HISS gives a Si dangling bond (backed by three O) near the interface of SiO2 on Si0.5Ge0.5(001) strained to Si (3.6 Å into the amorphous SiO2 from interface 2, total charge 0, reaction: Si-Cl + H2O → Si-OH + HCl) (remark: one path at one site in one model; the reactants have a lower arrangement; not checked against measurements) a relative energy of the initial configuration (zero: neutral passivated defect alone + gaseous H2O) of 0.01 eV.

r2SCAN+rVV10 predicts that a Si dangling bond back-bonded to three C atoms near the SiO2/4H-SiC(11-20) interface (0.8 Å into the 4H-SiC from interface 1, total charge 0, reaction: Si-H + H2O → Si-OH + H2) (remark: one path at one site in one model; the reactants have a lower arrangement; not checked against measurements) has a relative energy of the initial configuration (zero: neutral passivated defect alone + gaseous H2O) of -0.45 eV.

DFT (r2SCAN) predicts that near-interface Si dangling bond (back bonds: 2 Si, 1 O) in HfSiO4 on Si(001) (0.6 Å into the Si from interface 2, the lower (001) face of Si against HfSiO4, total charge 0, reaction: Si-H + H2O → Si-OH + H2) (remark: one path at one site in one model; not checked against measurements) has a relative energy of the initial configuration (zero: neutral passivated defect alone + gaseous H2O) of -0.77 eV, a transition state (TS) energy with the non-interacting neutral passivated defect and H2O gas molecule as the reference of 0.77 eV and a final-state energy EFS measured from the neutral passivated site and gas-phase H2O at infinite separation of -0.62 eV.